compound, symmetry, theory, result
Ni₃TeO₆, "P2₁/c, no. 14", r²SCAN+U shifted to the HSE06 gap, refractive index at long wavelengths 2.06; electronic permittivity 4.26; refractive index at 589 nm 2.12; birefringence at long wavelengths 0.028; birefringence at 589 nm 0.030; Abbe number 28
W₃Si₄, "I4/mmm, no. 139", r2SCAN, theoretical band gap with spin-orbit coupling 0.00 eV
Ir₃Lu₂Si₅, "Ibam, no. 72", r2SCAN, volume 16.1 Å³ per atom
alpha-PrB₃O₆, -, r2SCAN, shear modulus 59.7 GPa; Young's modulus 156 GPa; Poisson ratio 0.31; density 4.33 g/cm³; hydrostatic bulk modulus 125 GPa; universal anisotropy index 3.2
ordered Mn₂Ge₀.₅Si₀.₅C, "P6̄m2, no. 187", r2SCAN, states at the Fermi level per eV per atom of its element (Mn 3d) 0.11; states at the Fermi level per eV per atom of its element (Ge 4s) 0.004; states at the Fermi level per eV per atom of its element (Ge 4p) 0.046; states at the Fermi level per eV per atom of its element (Si 3p) 0.040; states at the Fermi level per eV per atom of its element (C 2p) 0.021
TaSe₂S, "Cmcm, no. 63", r²SCAN+rVV10, formation energy -0.74 eV per atom
Ti₄C₂BiAs, "P6̄m2, no. 187", r2SCAN, reflectance (450 nm) 43 %; reflectance (550 nm) 46 %; reflectance (633 nm) 52 %; reflectance (650 nm) 52 %
SnMgSr, "P6₃/mmc, no. 194", r2SCAN, nearest neighbours (Mg–Sn) 2.85 Å; nearest neighbours (Sr–Mg) 3.58 Å